DFT results

## ordered Hf1.5Zr0.5Rh (P4mm)
GAM results
N(E) within ~0.4 eV of EF: 0.854 states/eV per atom

## NbVMo6 (P4/mmm), Ta substituting for Nb, 1 in 4
r2SCAN results
N(E) within ~0.4 eV of EF: 0.511 states/eV per atom

## MgYSn2 (I-42m), neutral Mg antisite on the Y site (12-fold site), supercell of 32 atoms
LDA results
N(E) within ~0.4 eV of EF: 0.321 states/eV per atom

## MoAl5 (P6_322)
PBEsol results
N(E) within ~0.4 eV of EF: 0.207 states/eV per atom